Relaxed structures from a DFT study of randomly placed F atoms on Al sites in Al (Fm-3m); 5.8 per 100 lattice sites

They can include metastable forms, forms that only their symmetry keeps from distorting, and reference structures, such as a clean host or a free molecule. Many lattices were held, and may come from another functional. Learned potentials proposed many of the starting structures, and made any amorphous part.

A periodic cell (196 Al and 12 F atoms), relaxed in PBEsol with the lattice free:
208
Lattice="4.0624 -10.1005 10.1273 4.0078 -8.0213 -12.0717 14.0766 6.0185 0.0149" pbc="T T T"
Al 18.072 -2.01 -12.038
Al 8.095 -6.159 -10.095
Al 12.043 -6.008 -10.053
Al 14.057 -4.014 -10.059
Al 6.022 -8.034 -10.033
Al 18.083 -3.992 -9.968
Al 9.816 -3.933 -9.962
Al 16.058 -1.992 -10.029
Al 6.162 -5.959 -8.092
Al 11.983 -4.01 -8.07
Al 14.047 -2.087 -8.06
Al 5.977 -9.999 -7.962
Al 9.979 -10.045 -8.002
Al 8.075 -8.079 -7.983
Al 12.043 -8.094 -8.027
Al 3.986 -7.981 -8.025
Al 10.037 -6.085 -8.017
Al 14.056 -6.041 -8.048
Al 16.064 -4.052 -8.014
Al 16.071 0.001 -8.033
Al 18.082 -6.027 -7.931
F 9.105 -2.938 -7.071
Al 12.036 -10.234 -6.163
Al 4.107 -5.854 -6.162
Al 14.038 -8.124 -6.051
Al 6.139 -3.968 -6.103
Al 15.958 -2.098 -6.082
Al 9.967 -12.054 -5.978
Al 18.088 -8.082 -5.974
Al 6.002 -7.977 -6.019
Al 12.061 -6.102 -6.023
Al 16.058 -6.057 -5.995
Al 8.102 -6.032 -6.015
Al 10.107 -4.083 -6.031
Al 14.023 -4.099 -6.03
Al 18.061 -3.99 -5.961
Al 12.035 -2.03 -6.005
Al 8.009 -1.888 -6.034
Al 5.992 -12.005 -5.921
Al 7.921 -10.028 -5.931
Al 14.124 -0.019 -5.945
F 10.919 -8.953 -5.076
F 16.956 -0.823 -4.937
Al 12.016 -12.07 -4.07
Al 14.015 -10.117 -4.093
Al 4.058 -3.992 -4.059
Al 6.048 -1.984 -4.057
Al 9.988 -14.069 -3.978
Al 16.011 -12.067 -4.005
Al 18.105 -10.087 -3.956
Al 16.095 -8.076 -4.004
Al 4.068 -8.047 -4.003
Al 8.065 -8.001 -4.03
Al 18.084 -6.071 -3.956
Al 6.046 -6.021 -4.01
Al 10.082 -6.045 -4.003
Al 14.135 -6.031 -3.983
Al 12.088 -4.02 -3.993
Al 16.118 -4.015 -3.951
Al 8.087 -3.937 -3.997
Al 10.029 -1.982 -3.959
Al 14.102 -2.038 -4.011
Al 8.034 0.027 -4.024
Al 12.101 0.008 -3.968
Al 14.104 1.987 -4.003
Al 7.94 -12.075 -3.917
Al 9.876 -10.131 -3.913
Al 20.082 -8.075 -3.924
Al 12.166 -7.97 -3.916
F 5.249 -9.26 -3.045
Al 5.94 0.095 -2.152
Al 12.082 -14.163 -2.09
Al 14.011 -12.192 -2.051
Al 2.048 -4.097 -2.088
Al 6.126 -3.994 -2.064
Al 4.028 -1.978 -2.072
Al 16.074 -14.116 -1.957
Al 16.147 -10.158 -2.014
Al 11.992 -10.124 -2.045
Al 10.101 -8.073 -1.976
Al 14.159 -8.094 -1.988
Al 4.103 -6.063 -2.019
Al 8.126 -5.979 -1.985
Al 12.124 -6.007 -1.967
Al 10.08 -3.975 -2.003
Al 14.148 -4.022 -1.966
Al 12.123 -2.014 -1.991
Al 10.07 0 -2.007
Al 14.211 -0.035 -2.025
Al 12.047 2.031 -1.986
Al 14.055 4.022 -1.964
Al 10.087 -16.107 -1.912
Al 8.079 -14.123 -1.914
Al 10.117 -12.172 -1.904
Al 6.017 -12.144 -1.918
Al 8.058 -10.126 -1.894
Al 20.128 -10.094 -1.917
Al 18.045 -8.128 -1.882
Al 6.255 -7.992 -1.89
Al 16.076 -6.141 -1.899
Al 18.06 -4.215 -1.851
Al 16.195 -2 -1.95
F 7.189 -1.123 -1.177
Al 14.036 -10.21 -0.303
Al 4.062 -3.997 -0.148
Al 16.099 -12.212 0.001
Al 18.098 -10.17 0.03
Al 10.134 -10.128 0.048
Al 4.093 -8.077 0.03
Al 12.113 -8.08 0.036
Al 10.157 -6.047 -0.023
Al 8.084 -4.012 -0.008
Al 12.148 -4.015 0.007
Al 2.004 -2.052 -0.01
Al 5.975 -2.079 0.015
Al 10.103 -1.996 -0.032
Al 14.209 -1.96 0.029
Al 4.027 -0.033 -0.043
Al 12.14 0.005 -0.016
Al 14.144 1.932 0.016
Al 6.07 2.005 -0.027
Al 10.103 2.042 0.019
Al 8.13 -16.082 0.086
Al 8.117 -12.118 0.064
Al 6.041 -10.09 0.072
Al 8.161 -8.077 0.068
Al 20.136 -8.099 0.092
Al 18.055 -6.18 0.127
Al 14.124 -6.073 0.065
Al 6.102 -6.015 0.058
Al 16.104 -4.058 0.067
Al 8.185 0.056 0.055
Al 12.153 3.939 0.14
Al 10.519 -13.956 0.217
F 12.248 -13.318 0.751
F 2.965 -5.191 0.914
F 15.093 -9.239 0.962
F 13.287 -11.022 1.134
Al 8.174 -14.049 2.01
Al 18.097 -8.155 2.046
Al 8.218 -6.054 1.966
Al 12.1 -6.014 2.049
Al 10.137 -4.026 1.958
Al 5.933 -3.932 1.997
Al 3.936 -2.018 2.007
Al 8.056 -2.018 1.98
Al 12.126 -2.005 1.972
Al 16.144 -2.05 2.045
Al 6.069 -0.064 1.979
Al 14.135 -0.027 2.045
Al 6.056 -12.115 2.067
Al 8.059 -10.063 2.063
Al 12.072 -10.018 2.134
Al 10.124 -8.055 2.074
Al 6.12 -8.048 2.077
Al 14.04 -7.963 2.142
Al 16.106 -6.111 2.067
Al 18.122 -4.082 2.075
Al 1.899 -3.967 2.11
Al 14.111 -4.037 2.067
Al 10.097 0.007 2.051
Al 12.114 1.947 2.072
Al 10.04 -11.957 2.152
Al 16.258 -10.209 2.202
Al 4.146 -6.159 2.153
F 7.176 -4.885 3.156
Al 10.153 -2.076 3.934
Al 12.102 -4.038 4.047
Al 6.059 -14.087 4.066
Al 8.072 -12.076 4.105
Al 6.061 -10.091 4.069
Al 14.149 -10.069 4.116
Al 10.038 -10.002 4.123
Al 4.037 -8.111 4.114
Al 16.129 -8.089 4.095
Al 8.044 -8.018 4.054
Al 12.059 -8.022 4.12
Al 18.114 -6.1 4.097
Al 10.084 -5.992 4.057
Al 14.108 -6.028 4.126
Al 16.12 -4.065 4.069
Al 3.982 -4.037 4.051
Al 14.125 -2.041 4.07
Al 12.109 -0.035 4.054
Al 16.093 0.005 4.088
Al 6.004 -6.102 4.222
F 9.076 -3.298 4.858
Al 12.007 -5.983 6.046
Al 12.055 -2.094 6.046
Al 6.047 -12.123 6.113
Al 8.014 -10.061 6.055
Al 6.032 -8.098 6.122
Al 14.092 -8.082 6.094
Al 10.041 -8.018 6.052
Al 3.96 -6.034 6.122
Al 8.029 -6.045 6.079
Al 14.109 -4.051 6.106
Al 18.127 -4.083 6.105
Al 16.105 -2.02 6.073
Al 16.108 -6.07 6.151
Al 10.054 -6.03 7.99
Al 6.047 -10.102 8.133
Al 4.049 -8.064 8.116
Al 8.03 -8.075 8.069
Al 12.071 -8.109 8.09
Al 13.96 -6.105 8.057
Al 16.169 -3.968 8.07
F 14.961 -4.938 9.277

A periodic cell (196 Al and 12 F atoms), relaxed in PBEsol with the lattice free:
208
Lattice="4.0939 -8.0501 -12.1024 -12.0709 4.0435 -8.0103 8.0717 12.0723 -4.0712" pbc="T T T"
Al 0.126 6.079 -22.183
Al -1.942 4.062 -22.11
Al -3.939 0.136 -20.19
Al -1.899 2.04 -20.195
Al -1.878 6.02 -20.179
Al 2.136 6.004 -20.161
Al -6.085 -2.105 -20.055
Al 0.097 4.023 -20.143
Al 0.107 8.1 -20.089
F -2.999 4.963 -19.156
Al 4.08 1.802 -18.282
Al -4.05 2.003 -18.286
Al 6.273 3.987 -18.318
Al -3.975 -2.004 -18.203
Al -5.971 -0.025 -18.162
Al -1.921 0.006 -18.189
Al 0.076 2.008 -18.187
Al 4.145 5.981 -18.167
Al 2.099 7.986 -18.169
Al -5.961 -4.054 -18.089
Al 2.13 3.966 -18.146
Al 0.078 5.981 -18.149
Al -3.979 6.108 -18.072
Al -1.898 8.097 -18.135
Al -8.002 -2.037 -18.048
F 7.438 2.914 -17.319
F -2.845 3.183 -17.347
F 5.112 2.933 -17.104
Al 2.118 -1.947 -16.287
Al -1.945 -2.035 -16.177
Al -3.881 0.024 -16.219
Al 4.136 -0.001 -16.17
Al 2.09 1.98 -16.176
Al -5.932 2.066 -16.174
Al 0.062 4.019 -16.183
Al 6.15 5.968 -16.165
Al 4.146 7.973 -16.154
Al 0.062 8.051 -16.155
Al -3.947 -4.042 -16.138
Al -5.951 -2.012 -16.137
Al 0.101 -0.056 -16.14
Al -7.969 -0.006 -16.107
Al -1.831 1.95 -16.127
Al 8.203 4.005 -16.052
Al -4.023 4.162 -16.07
Al 2.068 6.033 -16.133
Al -5.976 6.084 -16.071
Al -1.924 6.05 -16.129
Al -3.934 8.114 -16.091
Al 2.173 9.889 -16.11
Al -1.946 10.111 -16.101
Al 4.025 4.082 -15.997
F 0.958 -3.151 -15.204
Al -5.863 0.072 -14.282
Al 2.078 -0.064 -14.152
Al -3.935 2.067 -14.169
Al -5.963 8.024 -14.167
Al 0.08 -6.055 -14.121
Al -1.956 -4.041 -14.129
Al -3.965 -2.027 -14.141
Al -0.086 -1.978 -14.059
Al 4.057 -2.011 -14.106
Al 8.095 -1.933 -14.139
Al -1.989 0.001 -14.111
Al 6.079 0.063 -14.126
Al -8.022 2.016 -14.123
Al 0.045 1.993 -14.146
Al 4.09 1.989 -14.143
Al 8.12 1.971 -14.141
Al -5.986 4.02 -14.11
Al -1.957 4.03 -14.14
Al 2.004 4.049 -14.132
Al 6.139 3.999 -14.131
Al 10.175 4.008 -14.089
Al 4.085 6.029 -14.071
Al 8.164 6.023 -14.091
Al -3.959 6.065 -14.074
Al 0.031 6.06 -14.104
Al 2.076 8.006 -14.08
Al 6.1 7.973 -14.147
Al -1.969 8.062 -14.101
Al 4.076 10.02 -14.117
Al -4.036 10.086 -14.063
Al 0.036 10.062 -14.132
Al 2.171 -4.225 -14.038
Al -10.006 0.025 -14.02
Al -2.06 12.033 -13.967
F -7.06 -1.203 -13.28
Al 6.037 -1.917 -12.188
Al 2.02 2.03 -12.25
Al -10.107 2.275 -12.206
Al -7.996 3.986 -12.176
Al 2.117 -6.107 -12.062
Al 0.063 -4.075 -12.104
Al 4.058 -4.023 -12.07
Al 2.016 -2.056 -12.117
Al -2.011 -2.05 -12.065
Al -8.009 0.008 -12.09
Al -4.005 -0.04 -12.133
Al 0.036 -0.015 -12.089
Al -5.997 1.953 -12.148
Al -1.986 1.984 -12.105
Al 6.133 1.992 -12.136
Al -3.975 4.006 -12.108
Al 0.007 4.003 -12.106
Al 4.102 3.991 -12.119
Al 8.144 4.023 -12.091
Al -1.991 6.03 -12.08
Al 2.059 6.013 -12.09
Al 6.101 6.009 -12.122
Al -5.992 6.063 -12.146
Al 0.035 8.044 -12.093
Al 4.081 8.022 -12.099
Al 8.095 8.011 -12.094
Al -4.041 8.084 -12.096
Al -1.994 10.036 -12.06
Al 2.051 10.05 -12.121
Al 0.039 12.08 -12.102
Al -1.949 14.096 -12.079
Al 10.197 6.056 -12.043
Al -5.992 10.209 -11.995
Al -4.007 12.119 -12.016
F 3.198 0.844 -11.226
F -8.975 1.188 -10.909
Al 6.074 -0.012 -10.163
Al -6.048 3.925 -10.153
Al 2.098 3.989 -10.157
Al -7.982 5.909 -10.194
Al 2.065 -4.069 -10.055
Al -0.024 -2.12 -10.092
Al 4.064 -2.063 -10.107
Al -6.03 -0.033 -10.112
Al -2.011 -0.04 -10.106
Al 0.085 1.939 -10.089
Al -3.993 1.964 -10.109
Al 4.233 2.107 -10.064
Al -1.981 3.981 -10.084
Al 6.14 4.099 -10.09
Al -4.049 6.021 -10.111
Al 0.053 5.972 -10.084
Al 4.081 6.059 -10.093
Al 8.135 6.062 -10.084
Al -2.008 8.019 -10.1
Al 2.058 8.036 -10.105
Al -6.079 8.087 -10.097
Al 6.099 8.057 -10.09
Al 4.072 10.023 -10.1
Al -3.986 10.063 -10.058
Al 0.04 10.066 -10.109
Al -1.98 12.079 -10.05
Al 2.065 12.079 -10.121
Al 0.054 14.083 -10.103
Al 1.99 -0.172 -10.033
Al -10.059 4.007 -10.02
F -9.285 7.138 -9.167
Al 2.196 2.034 -8.178
Al 0.018 7.966 -8.154
Al -2.039 -2.074 -8.062
Al -0.063 -0.176 -8.131
Al -4.009 0.004 -8.059
Al 4.096 -0.017 -8.107
Al -6.057 1.987 -8.135
Al -1.952 1.971 -8.066
Al -8.038 3.982 -8.101
Al -4.033 3.992 -8.117
Al 0.057 3.967 -8.074
Al 4.087 4.1 -8.069
Al -6.072 6.043 -8.137
Al -2.012 5.988 -8.106
Al 6.084 6.077 -8.075
Al -4.041 8.013 -8.109
Al -1.985 10.034 -8.108
Al 2.062 10.023 -8.12
Al 0.062 12.049 -8.081
Al 4.1 12.053 -8.149
Al 2.041 -2.075 -8.023
Al 2.082 5.998 -8.05
Al 4.051 8.037 -8.006
Al 8.1 8.083 -8.045
Al 6.008 10.062 -8.035
F 1.148 0.846 -6.986
Al -2.008 -0.009 -6.07
Al 4.05 1.985 -6.07
Al -6.014 4.038 -6.062
Al -2.045 4.032 -6.074
Al 2.013 3.977 -6.074
Al -4.047 6.001 -6.09
Al 0.035 6.017 -6.099
Al -2.059 8.03 -6.139
Al 2.072 7.959 -6.06
Al 8.083 10.056 -6.088
Al 6.125 12.1 -6.09
Al -0.018 -2.006 -6.023
Al -4.005 2.069 -6.028
Al -0.035 2.081 -5.966
Al 6.004 8.1 -6.045
F 4.868 5.171 -5.186
Al 2.012 1.854 -4.069
Al -5.963 2.086 -4.059
Al 3.98 8.116 -4.067
Al 6.092 10.066 -4.06
Al -0.066 0.052 -4.008
Al -2.053 2.04 -4.023
Al 3.874 3.978 -3.972
Al -0.077 4.09 -3.982
Al 1.979 6.018 -4.018
F 1.016 3.008 -2.976
Al 0.003 0.009 -0.038

A periodic cell (196 Al and 12 F atoms), relaxed in PBEsol with the lattice free:
208
Lattice="-0.1184 8.1334 12.1303 0.0193 -12.1228 8.0357 16.0434 -0.0915 -0.098" pbc="T T T"
Al 13.983 -0.072 1.915
Al 2.08 -0.005 1.936
Al 10.05 -0.021 1.949
Al 8.049 -2.065 1.982
Al 0.005 -1.996 1.989
Al 4.017 -2.041 1.976
Al 6.072 -0.062 2.011
Al 14.039 -6.125 3.928
Al 14.025 -2.069 3.938
Al 12.001 -0.11 3.921
Al 16.008 -0.038 3.878
Al 2 2.101 3.889
Al 5.957 -6.092 3.997
Al 3.988 -4.051 4.004
Al 7.948 -4.072 4.046
Al 12.022 -4.106 3.976
Al 10.031 -2.082 3.984
Al 1.985 -1.998 3.977
Al 6.013 -2.043 4.003
Al 4.042 -0.012 3.994
Al 8.025 -0.033 4.001
Al 9.985 1.994 4.01
Al 13.933 1.953 4.032
Al 9.96 -6.15 4.064
Al 0.009 -3.957 4.056
Al 6.021 2.013 4.062
Al 10.14 -8.263 5.912
Al 14.023 -8.15 5.913
Al 16.033 -6.137 5.906
Al 14.084 -4.042 5.939
Al 2.018 0.106 5.866
Al 2.013 -8.094 5.964
Al 5.97 -8.112 6.043
Al 7.882 -6.078 6.001
Al 12.016 -6.114 5.969
Al 2.004 -4.053 6.015
Al 5.929 -4.067 6.017
Al 11.991 -2.086 5.974
Al 3.985 -2.015 5.974
Al 8.042 -2.043 5.973
Al 13.991 -0.106 5.993
Al 6.023 0.001 6.026
Al 9.988 -0.03 6.001
Al 11.963 1.935 6.007
Al 3.987 2.042 5.975
Al -0.046 2.057 6.005
Al 5.974 4.018 6.015
Al 9.962 3.997 6.035
Al 3.953 -6.073 6.1
Al 9.976 -4.108 6.058
Al 7.988 2.001 6.055
F 0.913 -1.116 6.942
F 8.952 -7.256 7.198
Al 2 -10.18 7.837
Al 14.073 -10.158 7.927
Al 10.107 -10.139 7.937
Al 0.026 -8.078 7.922
Al 14.038 -6.112 7.891
Al 14.053 -2.12 7.94
Al 6.089 -1.985 7.894
Al 12.065 -12.186 7.965
Al 4.127 -12.133 8.018
Al 8.04 -12.093 7.99
Al 6.088 -10.075 7.989
Al 12.116 -8.13 8.029
Al 2.011 -6.026 8.041
Al 7.97 -4.123 8.031
Al 12.041 -4.077 8.002
Al 2.021 -2.265 8.027
Al 9.978 -2.042 8.033
Al 11.959 -0.059 7.997
Al 3.928 -0.046 7.997
Al 15.873 -0.021 8.048
Al 5.952 1.981 8.044
Al 13.983 2.001 7.956
Al -0.044 4.038 8.045
Al 3.954 3.988 8.006
Al 11.964 4.009 8.002
Al 5.926 -6.164 8.058
Al 10.121 -6.045 8.139
Al -0.017 -4.124 8.097
Al 8.052 0.003 8.105
Al 1.931 1.934 8.052
Al 9.983 1.984 8.062
Al 7.945 4.023 8.067
F 3.213 -9.006 8.817
F 4.882 -3.224 8.848
F 9.099 -9.019 9.037
Al 0.11 -10.168 9.884
Al 12.084 -2.087 9.937
Al 14.08 4.062 9.946
Al 12.041 -10.097 9.998
Al 6.032 -8.098 10.037
Al 1.933 -7.989 9.972
Al 12.024 -6.227 10.043
Al 14.042 -4.186 9.999
Al 15.959 -2.082 9.977
Al 3.813 -2.02 9.997
Al 7.922 -2.038 10.029
Al 5.871 -0.038 10.026
Al 13.94 -0.024 10.042
Al 3.898 2.029 10.048
Al 12.062 2.022 9.956
Al 11.934 6.06 10.035
Al 4.185 -10.172 10.078
Al 8.031 -10.108 10.069
Al 14.83 -7.213 10.139
Al 3.925 -6.051 10.069
Al 8.003 -6.116 10.099
Al 6.04 -4.178 10.124
Al 9.984 -4.079 10.055
Al -0.017 2.008 10.094
Al 7.946 1.99 10.092
Al 1.918 4.048 10.061
Al 5.94 4.019 10.06
Al 9.959 4.069 10.1
Al 3.916 6.068 10.053
Al 7.896 6.078 10.06
Al 1.871 -4.052 10.165
F 14.992 -8.948 10.87
F 0.565 -6.963 10.961
F 10.893 -1.161 10.966
F 2.682 -0.789 10.994
F 10.928 1.151 11.082
Al 11.958 -8.151 12.013
Al 3.953 -8.041 12
Al 9.974 -6.152 12.018
Al 11.912 -4.061 11.992
Al 15.891 -4.118 12.049
Al 5.835 -2.013 12.013
Al 13.914 -2.042 12.01
Al 15.934 -0.029 12.02
Al 13.962 1.985 12.014
Al 12.073 4.016 11.977
Al 13.982 6.039 11.998
Al 9.864 6.192 12.026
Al 8.012 -8.117 12.059
Al 5.965 -6.091 12.116
Al 7.96 -4.07 12.098
Al 3.912 -3.996 12.068
Al 9.812 -2.007 12.149
Al 7.871 0 12.054
Al 1.897 2.086 12.113
Al 5.95 2.08 12.103
Al -0.076 4.143 12.06
Al 3.93 4.074 12.085
Al 7.939 4.091 12.135
Al 1.921 6.087 12.088
Al 5.925 6.083 12.084
Al -0.106 8.071 12.06
Al 1.913 -5.966 12.208
Al 13.833 -5.986 12.205
Al 1.767 -2.062 12.227
Al 3.963 0.168 12.161
Al 9.831 2.065 12.205
F 11.048 5.161 13.215
Al 1.934 -8.114 13.987
Al 13.977 -8.135 13.982
Al 15.958 -6.161 14.034
Al 11.879 -1.98 14.001
Al 15.869 -2.038 14.034
Al 13.85 0.006 13.952
Al 15.901 2.048 14.045
Al 3.979 -6.069 14.071
Al 7.961 -6.094 14.097
Al 11.902 -6.095 14.094
Al 9.931 -4.08 14.055
Al 5.897 -4.03 14.07
Al 13.851 -3.996 14.051
Al 3.875 -1.968 14.089
Al 7.85 -2.013 14.104
Al 5.919 0.022 14.112
Al 9.881 0.014 14.108
Al 1.887 0.053 14.124
Al 11.902 2.009 14.08
Al 3.911 2.091 14.143
Al 1.886 4.094 14.115
Al 5.903 4.094 14.121
Al 13.924 4.083 14.063
Al 1.888 -4.036 14.202
Al 7.844 2.028 14.18
Al 9.836 3.984 14.259
Al 15.817 -4.047 15.947
Al 2.004 -6.189 16.03
Al 13.932 -6.1 16.024
Al 11.911 -4.052 16.033
Al 9.925 -2.051 16.026
Al 13.871 -1.99 16.01
Al 11.915 -0.003 16.046
Al 15.895 -0.013 16.003
Al 5.942 -6.067 16.086
Al 9.935 -6.086 16.099
Al 3.899 -4.034 16.113
Al 7.91 -4.036 16.071
Al 1.874 -2.01 16.128
Al 5.889 -2.013 16.077
Al 3.896 0.048 16.135
Al 7.889 0.007 16.141
Al 1.879 2.074 16.118
F 0.746 -5.157 17.262
Al 13.939 -4.099 18.037
Al 9.919 -4.03 18.033
Al 15.9 -2.076 17.966
Al 5.935 -4.035 18.085
Al 11.98 -2.089 18.05
Al 3.937 -1.981 18.091
Al 7.915 -2.007 18.064
Al 2.011 -4.023 18.188
